Crystal; Space group; System; Functional; Remark; Result
cubic BAs; F-43m; H on As's site; r2SCAN with HSE06 band edges; a further charge may be stable; "maximum stable charge state, q_max 1 e; lowest stable charge state -1 e"
2H-MoTe2; P63/mmc; interstitial B; r2SCAN+rVV10 with HSE06 band edges; a lower state may be missing; "maximum stable charge state, q_max 1 e; lowest stable charge state -1 e"
polar orthorhombic zirconium dioxide; -; carbon at the oxygen position, at the 4a Wyckoff position with 3 Zr + 1 O neighbours, average distance 2.23 Å; DD-RSH-CAM; a further charge may be stable; "maximum stable charge state, q_max 4 e; lowest stable charge state -2 e"
ordered Ga₀.₁₂₅Al₀.₈₇₅N; Cm; molybdenum at the gallium position, ordered alloy; hybrid DFT (HSE06); -; maximum stable charge state, q_max 3 e
cuprite (copper(I) oxide); -; gallium at the copper position; r2SCAN with HSE06 band edges; "a further charge may be stable; a charge may not be stable"; maximum stable charge state, q_max 2 e
alpha-Si3N4; P31c; Bi on Si's site, on the 6c site with 4 N neighbours at a mean 1.74 Å; hybrid DFT (HSE06); "a further charge may be stable; this method missed its lab check"; maximum stable charge state, q_max 1 e
arsenic selenide; C2/m; silicon at the selenium position, at the 4i position with 3 As nearest neighbours at 2.64 Å on average; DD-RSH-CAM; "a further charge may be stable; this method missed its lab check"; "maximum stable charge state, q_max 0.00 e; lowest stable charge state -2 e"
2H-tungsten disulfide; -; interstitial nickel; r2SCAN+rVV10 with HSE06 band edges; "a lower state may be missing; a further charge may be stable"; "maximum stable charge state, q_max 1 e; lowest stable charge state 0.00 e"